Calculated properties

crystal & symmetry & system & functional & Bader charge of the Nb atom (defect charge +2) [e] & Bader charge of the Nb atom (defect charge +1) [e] & Bader charge of the Nb atom (defect charge -2) [e] \\
\hline
α-arsenic telluride & C2/m & Nb$_{As}$ center, at the 4i position with 6 Te nearest neighbours at 2.87 Å on average & r2SCAN+rVV10 & 1.39 & 1.32 & 1.27 \\